{"compound": "bare TiN(100) versus amorphous SiO2 with 4.1 OH per nm²", "system": "initial uptake of trimethylaluminium with no inhibitor, precursor at 10 Pa", "method": "transition-state theory on rev-vdW-DF2//r²SCAN+rVV10 (no better than guessing on published processes)", "remark": "this method missed its lab check on sticking probabilities; first steps on ideal surfaces, not a film's selectivity; one patch of a glass that a learned potential made; the slab has a lower form; this approach missed its lab check on selectivity; uptake on TiN(100) may be too high", "log10 of the uptake rate on TiN(100) over that on SiO2 (150 °C)": 0.0}